crystal	symmetry	case	method	remark	result
Ga₆PtRu₅	Immm, orthorhombic	(1 0 0) face	RPBE	-	work function φ 4.58 eV
ordered Mg₀.₅Cd₀.₅Po	R3m, rhombohedral	-	r2SCAN+rVV10	-	volume 37.0 A^3/atom
BeGe₂N₄Zn	I4̄, tetragonal	(1 1 0) face	r2SCAN+rVV10	from the mean of two faces 0.6 eV apart	electron affinity Eea calculated with a semilocal XC functional 3.44 eV; ionisation energy I at the semilocal level 6.34 eV
BaYCuTe3	Cmcm	-	r2SCAN meta-GGA	no self-trapped carrier was found	self-trapping energy for holes 0.00 eV